[transition-state theory on r²SCAN+rVV10] Ru (0001), bare, reaction HfCl4 → HfCl3* + Cl* at a full inhibitor layer of trimethoxy(propyl)silane (bound by Si(nPr)(OMe)3 → SiC6H15O3* + ½ H2; 1.9 per nm²), less one molecule per cell,, 1.57 nm² cell, gas at 10 Pa (remark: not checked against measurements; the product can fall back, so it assumes a further step that takes 1 s; with estimated vibrations): log10(r_net / s⁻¹) per site at 150 °C, competing reactions neglected = -2.9, log10(r_net / s⁻¹) per site at 250 °C, competing reactions neglected = -2.2, log10(r_net / s⁻¹) per site at 350 °C, competing reactions neglected = -1.8
[r²SCAN] H at the Σ3 (111)[1-10] symmetric tilt grain boundary (coherent twin) in fcc Rh, 1.33 solute atoms per nm² (remark: this method missed its lab check; the solute's site lies off the boundary plane): E_seg at the most stable site (reference: most stable site in bulk Rh, negative = bound) = 0.00 eV
[r²SCAN molecular dynamics] fluorinated monoclinic HfO2(001), with 7.6 bridging F per nm², recoil ejection of O from the surface, kick along the outward normal to the O atom, which has 2 O-Hf bonds to the surface and lies 0.21 Å below the highest atom, 1.06 nm² cell at 0 K, one trajectory after a recoil of 10.74 eV: surface-normal KE of O (t = 4.87 fs) = 8.81 eV, surface-normal KE of O (t = 10.62 fs) = 5.41 eV, surface-normal KE of O (t = 16.82 fs) = 3.19 eV, surface-normal KE of O (t = 26.09 fs) = 2.20 eV, surface-normal KE of O (t = 37.24 fs) = 1.49 eV, surface-normal KE of O (t = 50.46 fs) = 1.06 eV
[RPBE on r²SCAN geometries] Cu on Ni's site in amorphous Ni55W45, mean over sites (remark: not checked against measurements; a learned potential made the glass; only 1 site gave a value; sites were chosen for an easy hop of the host's atom): Eb(solute–V_Ni), neighbouring pair, positive for attraction = -0.15 eV, energy barrier for hopping into an adjacent Ni vacancy = 1.67 eV
[r²SCAN] tungsten (Im-3m), in shear on (123) along [11-1], other stresses relaxed: stored elastic energy under 1.4% shear deformation = 1.7 meV per atom, stored elastic energy under 3.5% shear deformation = 10.4 meV per atom, stored elastic energy under 7% shear deformation = 40.5 meV per atom, stored elastic energy under 10.5% shear deformation = 87.7 meV per atom, stored elastic energy under 14% shear deformation = 147.3 meV per atom, stored elastic energy under 17.5% shear deformation = 214.4 meV per atom
[r²SCAN ΔSCF on r²SCAN+rVV10 geometries] O(2×1)/Mo(110) with threefold-hollow adsorption at θ_O = 0.5, O atom (bonded to Ru, and to 3 Mo of the surface; one of 3 alike) of intact adsorbed RuO4, coverage 0.89 per nm² (remark: its lab check passed, but had no case like this; partly dissociated, with a bond stretched by over 18%; at best metastable, as a reacted form is lower; a bond of the surface opens): O 1s core-level binding energy (CLBE, Fermi-level reference, aligned to one measured peak) = 530.58 eV
[rev-vdW-DF2] pristine (100) face of TiN, ordered monolayer of the phosphonic acid C4H11O3P (R-PO(OH)2 → RPO3H* + ½ H2, R = butyl), 3.2 molecules per nm², 2 per cell (remark: this kind of calculation missed its lab check): d_SAM (top uncoated-surface atom to top adsorbate atom, excl. H) = 5.8 angstrom
[harmonic transition-state theory on RPBE//rev-vdW-DF2] reaction CNH* → NH* + C* on Si-terminated TiSi(210) (axes b < c < a) (remark: the surface itself rearranges): log10 of the reverse rate constant in s⁻¹ at 300 °C, per site at unit coverages = -1.3